1. diamond cubic Si [Fd-3m], B on Si's site next to a vacancy of Si, in its lowest form at each charge: HSE (remark: the spin is unsure) change in formation energy at a hydrostatic volume change of -1.5% (charge -1, Fermi level at the valence band top) -208 meV, change in formation energy at a hydrostatic volume change of +1.5% (charge -1, Fermi level at the valence band top) 178 meV, change in formation energy at -2% biaxial strain in the (001) plane in the most favourable orientation (charge -1, Fermi level at the valence band top) -513 meV, change in formation energy at +2% biaxial strain in the (001) plane in the most favourable orientation (charge -1, Fermi level at the valence band top) 73 meV, change in formation energy at -1% strain under uniaxial stress along [110] in the most favourable orientation (charge -1, Fermi level at the valence band top) -183 meV, change in formation energy at +1% strain under uniaxial stress along [110] in the most favourable orientation (charge -1, Fermi level at the valence band top) 1 meV
2. the gas-phase addition MoO2Br2 + SiH4 → Mo(SiH3O)(OH)Br2: CCSD(T)//ωB97X-D3(BJ) (remark: not checked against measurements; its basis overbinds saddles with such heavy atoms, so the barrier is probably too low) activation enthalpy at 298 K (from separated reactants, singlet path) 165.6 kJ/mol
3. hydroxylated monoclinic ZrO2(-111), with 4.5 bridging OH per nm², reaction O-H* + InMe3 → O-InMe2* + CH4 (first ligand exchange), simulation cell of area 1.33 nm²: transition-state theory on rev-vdW-DF2//r2SCAN+rVV10 (remark: r2SCAN+rVV10 missed its lab check on barriers) log10 of the rate of crossing the barrier in s⁻¹ (from the gas at 1 Torr, per free site, 300 °C) 3.8, log10 of the rate of crossing the barrier in s⁻¹ (from the gas at 1 Torr, per free site, 400 °C) 3.3, log10 of the rate constant of crossing the barrier in s⁻¹ (from the adsorbed state, 100 °C) 6.1, log10 of the rate constant of crossing the barrier in s⁻¹ (from the adsorbed state, 200 °C) 7.6, log10 of the rate constant of crossing the barrier in s⁻¹ (from the adsorbed state, 300 °C) 8.6, log10 of the rate constant of crossing the barrier in s⁻¹ (from the adsorbed state, 400 °C) 9.3
4. the 180° domain wall on (010) in polar orthorhombic (Pca21) Hf0.5Zr0.5O2, with the tetragonal pattern reversed and the polar layers in register, which is locally Pbca, cations ordered in planes that alternate along c, at +1% biaxial strain across the polar axis: r2SCAN+rVV10 (remark: not checked against measurements) wall energy -9 mJ/m², barrier for the whole wall to move one step (with oxygen crossing the cation plane) 221.1 mJ/m², field that removes the barrier for the whole wall to move at 0 K (with oxygen crossing the cation plane) 14 MV/cm, change in polarization across the wall (with oxygen crossing the cation plane) 136.8 μC/cm², expansion across the wall -3 pm
5. NH₂/NH-terminated β-Si₃N₄(0001) (6.0 NH₂/nm², 6.0 NH/nm²), etch step (*N)2(*NH)SiF + NH3(g) → (*N)2SiF(NH2)···*NH2 (NH3 adding across the Si-N back bond (to *NH)), in-plane cell area of 1.50 nm²: HSE06-D3(BJ)//r2SCAN+rVV10 (remark: not checked against measurements) adsorption energy before reaction (negative if bound) -0.33 eV, reaction energy (from the separated reactants to the product) 1.35 eV
6. clean molybdenum (110) surface, HfCl4 adsorbed on a full inhibitor layer of butanal (bound by butanal → C4H7O* + ½ H2; 5.9 per nm²), less one molecule per cell,, supercell area of 1.54 nm²: r2SCAN+rVV10 (remark: not checked against measurements; the adsorbed precursor has a lower state, perhaps behind a barrier) molecular adsorption energy (negative if bound) -0.44 eV
7. dissociation of adsorbed Ir(CH₃C(O)CC(CH₃)O)(acac) into Ir(acac)* and CH₃C(O)CC(CH₃)O* on Ir(111), acac: acetylacetonate: optB88-vdW//rev-vdW-DF2 (remark: this method puts whole depositions too far uphill) reaction energy (each species adsorbed separately) 0.21 eV
8. bixbyite In2O3 [Ia-3], Ru on In's site, charge +2, spin 3/2, on the In site with 6 O at a mean 2.18 Å, about S6 symmetry, nucleus: Ru with 6 O at 1.96 to 1.97 Å, part of the defect and with the most spin: r2SCAN on HSE06 geometries (remark: not checked against measurements) quadrupole coupling eQVzz/h of ¹⁰¹Ru 47.2 MHz
9. InGaZnO₄ with an amorphous structure, O atom (bonded to 3 In; 3.08 Å from the defect) at an O vacancy (charge 0; the missing O was bonded to 2 Ga and 1 Zn; nearest metals Ga at 1.4 Å, Ga at 1.5 Å, Zn at 2.8 Å, In at 2.9 Å and In at 3.4 Å): LAK on r2SCAN geometries (remark: such values missed their lab check; a learned potential made the glass; includes a lasting rearrangement of the glass) quadrupole coupling C_Q of ¹⁷O 5.33 MHz
10. gas-phase reaction VO(OtBu)3 → VO(OtBu)2 + OtBu: r2SCAN-D4//PBE0-D3(BJ) (remark: not checked against measurements) bond dissociation enthalpy at 298 K 384.0 kJ/mol
11. antiparallel two-layer stack whose upper PtSe₂ layer glides over the lower SnS₂ layer from AbC AcB to AbC BaC stacking order, stacking sequence read from the bottom up, capital letters denote anions, lattice-matched by strain: optB86b-vdW (remark: not checked against measurements) lattice constant 3.690 Å, change in the electrostatic potential step (vacuum above minus below) -220.7 mV, switchable 2D polarization (half the magnitude of the change in the vertical dipole per area) 0.977 pC/m
12. m-HfO₂, titanium substitutional on hafnium (Ti(Hf)): DD-RSH-CAM (remark: less sure for a partly filled d or f shell; this method missed its lab check) transition level above valence band (0/-1) 4.13 eV, transition level below conduction band (0/-1) 2.66 eV, transition level above valence band (-1/-2) 6.03 eV, transition level below conduction band (-1/-2) 0.76 eV
13. OH-terminated α-cristobalite SiO₂(101), 4.9 single SiOH/nm², reaction O-Hf(C5H5)(NMe2)2* + H → O-Hf(C5H5)(NMe2)* + HNMe2 (ligand's removal by a hydrogen atom; following O-H* + HfCp(NMe2)3 → O-Hf(C5H5)(NMe2)2* + HNMe2; the grafted Hf is bonded to one O of the surface), surface supercell of 1.63 nm²: rev-vdW-DF2//r2SCAN+rVV10 (remark: not checked against measurements) transition-state energy (relative to the separated reactants) -0.43 eV
14. zirconium atom replacing tungsten in a free-standing 2H-WSe₂ monolayer: dielectric-dependent range-separated hybrid r2SCAN most stable charge with Fermi level in mid gap -1 e, highest stable charge 1 e, lowest stable charge -2 e
15. outward H diffusion at Ru(10-10), 1.4 H atoms per nm², from the lowest-energy site 2.15–4.3 Å below the surface to the lowest-energy site up to 2.15 Å below it, without tunneling: BEEF-vdW + harmonic transition-state theory on rescaled rev-vdW-DF2 geometries and vibrations log10 of the rate constant in s⁻¹ (200 °C) 5.1, log10 of the rate constant in s⁻¹ (300 °C) 6.5, log10 of the rate constant in s⁻¹ (400 °C) 7.4
16. Cu [Fm-3m], substrate-free layer, 0.41 nm thick, parallel to the (111) plane, 2-layer slab at 300 K, current in the [10-1] direction: PBEsol on rescaled r2SCAN geometries (remark: not checked against measurements) ballistic conductance per width (Fermi level shifted by -0.2 eV) 6.18 G₀/nm, ballistic conductance per width (Fermi level shifted by -0.1 eV) 6.83 G₀/nm, ballistic conductance per width (Fermi level shifted by +0.1 eV) 7.24 G₀/nm, ballistic conductance per width (Fermi level shifted by +0.2 eV) 7.48 G₀/nm
17. gas-phase dissociation InMeBr2⁺ → InMeBr⁺ + Br: ωB97M-V//ωB97X-D3(BJ) (remark: not checked against measurements) dissociation energy at 0 K 0.66 eV
18. the reaction CH3C(CH2)N* + O* → CH3C(CH)N* + OH* on Co(0001): optB88-vdW//rev-vdW-DF2 (remark: not checked against measurements) reaction energy (each species adsorbed separately) 0.31 eV
19. reaction WO₂H(g) + e⁻ → WO₂⁻(g) + H(g): CCSD(T)//ωB97X-D3(BJ) (remark: not checked against measurements; some of this molecule's thresholds have a large triples correction; spin-contaminated) thermochemical threshold energy at 0 K 1.17 eV
20. gas-phase dissociation Ru(tBu-dad) → Ru + tBu-dad, tBu-dad: 1,4-di-tert-butyl-1,4-diazabutadiene: B2GP-PLYP-D3(BJ)//ωB97X-D3(BJ) (remark: not checked against measurements; a ground state's spin is unsure; an atom's spin-orbit lowering may be too small) bond dissociation energy at 0 K 2.51 eV
21. reaction 49/6 NiAl(s) + Ni(acac)2(g) → 11/6 Ni5Al3(s) + 4/3 Al2O3(s) + 13/2 C(s) + 7/2 CH4(g), acac: acetylacetonate: rev-vdW-DF2 (remark: this method missed its lab check, putting depositions too far uphill) electronic reaction energy -14.04 eV, reaction free energy with each gas at 1 bar (200 °C) -14.95 eV, reaction free energy with each gas at 1 bar (300 °C) -15.09 eV, reaction free energy with each gas at 1 bar (400 °C) -15.22 eV
22. amorphous InGaZnO_x (In/Ga/Zn molar ratio 4/1/1), O atom (neighbours Ga at 1.90 Å (which has 5 O), In at 2.01 Å (5 O), In at 2.07 Å (6 O)), sample 3, generated by quenching, no defect introduced, smeared by 1 eV, energy axis anchored to the peak position measured for ZnO: r2SCAN with a full core hole (remark: such values missed their lab check; a learned potential made the glass) onset of the O K-edge absorption (where the cross-section reaches 0.25 Mb) 531.76 eV, centroid of the O K-edge absorption (over 528 to 548 eV) 538.52 eV, peak energy of the O K-edge absorption (1st of 2 peaks) 534.0 eV, peak energy of the O K-edge absorption (2nd of 2 peaks) 537.4 eV
23. electron-impact ion-pair formation from gas-phase GeF₄(PH₃) giving GeF₃(PH₃)⁺ and F⁻: ωB97M-V//ωB97X-D3(BJ) (remark: not checked against measurements) thermochemical threshold energy at 0 K 8.88 eV
24. fluorinated hexagonal La2O3(0001), with 15.0 F per nm², surface F atom (bonded to 4 La; 2.3 Å below the surface's top heavy atom; one of 4 alike): r2SCAN on r2SCAN+rVV10 geometries (remark: one of several forms of this termination; the surface is metastable, as it has a lower form) Bader charge of F (ground state) -0.82 e, range of the initial-state F 1s shifts over the like atoms (highest less lowest) 0.19 eV
25. bare W(110), reaction MoOF4 → MoF4* + O*, 1.13 nm² cell, gas at 10 Pa: transition-state theory on optB88-vdW//r2SCAN+rVV10 (remark: r2SCAN+rVV10 missed its lab check on sticking probabilities; a higher saddle may lie on the way; the adsorbed molecule has a nearly broken bond) log10 of the rate constant of the reaction from the adsorbed state in s⁻¹ (250 °C) 12.5
26. adsorbate-free Rh(111), O atom (in C6H5CoO; bonded to C, and to Rh of the surface) of the adsorbed product of the step CoCp(CO)2 → Co(C5H5)(CO)* + CO*, adsorbate coverage of 1.01 per nm²: r2SCAN ΔSCF on r2SCAN+rVV10 geometries (remark: its lab check passed, but had no case like this; the product may have lower forms) core-level O 1s binding energy (from the Fermi level, calibrated to one measured line) 530.73 eV
27. loss of H⁺ from the monoanion C₁₀H₁₅N₂O₈⁻ to form the dianion C₁₀H₁₄N₂O₈²⁻ in water, ligand, in any protonation state: ethylenediaminetetraacetate: r2SCAN-D4/SMD//B3LYP-D4 with 12 explicit outer waters (remark: the method's mean absolute error on like measurements is 2.0 log units) pKa at 25 °C 3.4
28. 2H-MoS₂, hydrogen–carbon complex (Hᵢ–C(S)), 2H polytype, at the measured lattice, charge -1, atom: S with 3 Mo at 2.40 Å and 1 C at 2.75 Å, 2.8 Å from the defect: PBEsol ΔSCF on r2SCAN geometries (remark: such values missed their lab check, which had only other elements) core-level S 2p binding-energy shift (relative to the perfect crystal) -0.50 eV
29. 4H-CSi, titanium substitutional on silicon (Ti(Si)), 4H polytype, charge -1, spin 1/2, on the quasi-cubic site of Si, about C1 symmetry, nucleus: Si with 4 C at 1.84 to 1.91 Å, 3.02 Å from the atom with the most spin: PBEsol on HSE06 geometries (remark: not fully relaxed; sensitive to the k-mesh) net spin on the atom (in its Voronoi cell) 0.014 electrons
30. gaseous InO(OH)⁻, doublet, anion of: hydroxooxoindium: ωB97X-D3(BJ) zero-point energy 0.365 eV
31. AlN(0001) with 3/4 ML NH₂ and 1/4 ML NH₃ on the top-layer Al atoms, (benzene)(1,3-cyclohexadiene)ruthenium adsorbed, 1.00 nm² supercell, gas pressure 10 Pa: transition-state theory on r2SCAN+rVV10 (remark: not checked against measurements; the polar slab has an unscreened field) log10 of the equilibrium fractional coverage by the intact molecule, ignoring reactions (250 °C) -8.1
32. Ga dangling bond (backed by three N) with added H near the interface of Al2O3 on Al0.25Ga0.75N(0001), 0.8 Å deep in Al₀.₂₅Ga₀.₇₅N, interface 1, Ga-face (0001) Al₀.₂₅Ga₀.₇₅N/Al₂O₃: HISS (remark: one site in one model; a metastable level in HSE06; a lower structure may be missing; the passivant doesn't stay bonded at the defect; the defect moves or rebonds away from this site; the same calculation in HSE06 missed its lab check) transition level above valence band of Al0.25Ga0.75N (+2/+1) 2.76 eV, transition level above valence band of Al0.25Ga0.75N (+1/0) 1.08 eV